Li2AgGaSiS5 (space group P21)
functional: DFT-HSE06
volume: 20 Å³/atom